Q: What does DFT-PBEsol give for Si3CGe2(100) (I-4m2) (9.1 Å film)?
A: The surface energy is 0.95 J/m².

Task: estimate the MEAM (force field) result for PdCo(11-20) (R-3m) (6.6 Å film).
Answer: surface energy 2.04 J/m²

Q: What does DFT (LDA) give for Si2CGe(100) (Pmn21) (9.7 Å film) (remark: doubtful: it includes the strain energy of another functional's geometry)?
A: The surface energy is 0.80 J/m².

Q: What does MACE-MPA-0 (machine-learned potential) give for Ru2P(111) (Fm-3m) (9.5 Å film)?
A: The surface energy is 1.67 J/m².

Task: estimate the EAM (force field) result for L10 NiCo(110) (P4/mmm) (5.1 Å film).
Answer: surface energy 2.82 J/m²

Task: estimate the DFT (LDA) result for WV(010) (Cmmm) (4.4 Å film) (remark: doubtful: it includes the strain energy of another functional's geometry).
Answer: surface energy 3.30 J/m²

Q: What does PET-MAD-S 1.6 (machine-learned potential) give for the (11-20) surface of WMoC2 (P-6m2) (7.2 Å film)?
A: The surface energy is 3.74 J/m².

Q: What does MACE-MPA-0 (machine-learned potential) give for VMnO4(100) (Cmmm) (6.3 Å film)?
A: The surface energy is 0.74 J/m².